Calculated properties

- Mo in Im-3m, Pt on Mo's site at the 1/2⟨111⟩ edge dislocation, Burgers vector 1/2⟨111⟩, line along ⟨112⟩, glide plane (110), one defect per 7.7 Å of line: PBEsol distance from Pt to its nearest atom (in the bulk) 2.77 Å, Löwdin charge of Pt (in the bulk) 0.33 e
- complex of a Ga vacancy and added H near the a-HfO₂/a-InGa₃Zn₂O₈ heterointerface, z = 3.0 Å into amorphous InGa₃Zn₂O₈, with z = 0 at interface 1: r2SCAN (remark: one site in one model; a metastable level in HSE06; the glass itself may hold the carrier; the passivant doesn't stay bonded at the defect; the defect moves or rebonds away from this site; includes a wider rearrangement of the stack; the same calculation in HSE06 missed its lab check) transition level above valence band of amorphous InGa3Zn2O8 (+3/+2) 0.50 eV
- interstitial O in amorphous In-Ga-Zn-O with an In:Ga:Zn atomic ratio of 1:1:2, E_F = E_CBM, μ_O = ½E(O₂), peroxide site, bond lengths at q = 0: O(1)–Ga 1.96 Å, O(1)–Zn 2.06 Å, O(2)–Ga 1.88 Å, O(2)–Zn 1.93 Å: HSE06 (remark: a learned potential made the glass; not checked against measurements, and a related check on crystals missed; a single hole may be bound too weakly; one site in one model) formation energy (charge -1) -0.12 eV
- non-crystalline InGaZnO₄, O atom (bonded to 2 In and 2 Zn; 2.72 Å from the defect) at an O vacancy holding one H (charge +1; as H on metal; the missing O was bonded to 3 In and 1 Zn; nearest metals Zn at 1.8 Å, In at 2.1 Å, In at 2.4 Å, In at 2.5 Å and Ga at 3.6 Å): r2SCAN (remark: not checked against measurements; a learned potential made the glass; without the cell's charged background, about 0.2 eV higher per unit of positive charge; with the core hole its sign may differ) initial-state O 1s binding-energy shift (relative to its element's mean in the defect-free film) 0.72 eV, initial-state O 1s binding-energy shift (relative to the same atom without the defect) 0.36 eV